First-principles data

crystal; space group; system; theory; remark; result; lab value
tetragonal Pt₄VGe₃; I4/mmm; -; DFT-LDA; -; total magnetic moment per atom 0.12 μB/atom; -
BaLi2GeSSe3; P1; -; hybrid DFT (HSE06); -; "calculated density 4.103 g/cm3; avg. NN distance rNN 2.473 Å; lattice constant a 6.366 Å; length of lattice vector b 6.447 Å; cell length c 6.458 Å; average distance from the Li site to its 5 nearest neighbors 2.862 Å"; -
Ta7Rh6; R-3m; -; vdW-DF; -; DOS within ~0.4 eV of EF 0.854 states/eV per atom; -
Sr4PBiS; I4mm; at 2 GPa; GLLB-SC; -; directional harmonic mean hole mass ⟨1/mh*⟩⁻¹ 0.604 mₑ; -
Sc2AsTe; P63/mmc; -; DFT (PBEsol); -; "lattice constant a 3.922 Å; cell length c 13.21 Å; calculated density 5.522 g/cm3; avg. NN distance rNN 2.741 Å"; -
rhombohedral NaNCO; R3m; -2.4% equibiaxial strain in (0001); DFT (PBEsol); without LO-TO splitting; highest-frequency Γ mode without LO–TO splitting 2281 cm-1; -
trigonal NiRh₂Ru₇; P3m1; -1.5% equibiaxial strain in (0001); DFT (r2SCAN); -; "lattice constant a 2.656 Å; cell length c 21.32 Å; calculated density 12.40 g/cm3; avg. NN distance rNN 2.603 Å; shortest bond length from Rh to its first coordination sphere 2.586 Å; longest Rh bond length in the first coordination shell 2.688 Å"; -
triclinic CdAgCuGeSe₂Te₂; P1; uniaxial strain ε = -1% along [010]; hybrid DFT (HSE06); -; calculated VBM–CBM gap 0.70 eV; -
trigonal V₃HfS₅Te₃; P3m1; -; SCAN+rVV10; doubtful: it includes the strain energy of another functional's geometry; formation energy from the elements -0.87 eV per atom; -
cotunnite (PbCl₂); Pnma; +2.25% [010]/[100] shear strain; DFT (PBEsol); -; "minimum optical phonon frequency ω_min at the Γ point (imaginary modes negative) 23.82 cm-1; ⟨ε∞⟩ 5.197; directionally averaged long-wavelength refractive index 2.280"; "unstrained PbCl2 (Pnma): electronic permittivity 4.5 (square of refractive index); unstrained PbCl2 (cotunnite, Pnma): refractive index 2.199 (at 589 nm)"
trigonal Zn₂MgSSe₂; P3m1; -; evGW0@r2SCAN; -; calculated minimum direct band gap 1.629 eV; -
rhombohedral Co₄Sb₄SeS₃; R3; -; DFT (r2SCAN); -; V/N 16.9 Å³/atom; -